As2 Ca1 Mg1 Zn1 in P3m1, #156 was studied in evGW0 from r2SCAN, where its lowest direct quasiparticle bandgap at the evGW₀ level equals 1.86 eV.

Within r2SCANh, jeppeite (potassium hexatitanate) is found to have a computed min. direct gap of 4.28 eV, a mass per unit volume of 3.60 g/cm3 and an energy relative to competing phases of -21 meV atom⁻¹. In the lab, it shows a band gap of 3.5 eV (powder) and a density of 3.3 g/cm³ (single crystal, whisker).